First-principles data

According to PBE, the Nb-W compound NbW in No. 65 has a unit-cell edge length a of 3.229 angstrom, a unit cell dimension b of 4.554 angstrom, a c of 4.605 angstrom, a mass per unit volume of 13.57 g cm⁻³, an average nearest-neighbor distance ⟨dNN⟩ of 2.791 angstrom and a min. internuclear distance of 2.791 angstrom.